Calculations on Cd₂GeSe₄ (I-42m) with DFT-r2SCAN yield an a-axis lattice constant of 6.166 Å, a lattice parameter c of 10.57 Å, a theoretical density of 5.067 g/cm3, an average distance from each atom to its closest neighbor of 2.451 Å, a shortest Se–X distance (X in the first shell) of 2.367 Å and a maximum distance from Se to its first-shell neighbors of 2.659 Å.
Calculations on Hf3Ru2Pt (P4/mmm) with DFT-PBEsol yield a lowest zone-centre optic mode frequency (negative when imaginary) of 58.34 cm-1.
With DFT-HSE06, we obtain for ZrTiNi₂Ge₄ (P4mm) a ΔEf of -0.53 eV/atom.
With DFT-PBEsol, we obtain for ordered Ba₀.₂₅Sr₀.₇₅O (Pm-3m) (+1% biaxial strain parallel to (001)) (remark: without LO-TO splitting) an ω_max(Γ) of 299 cm-1.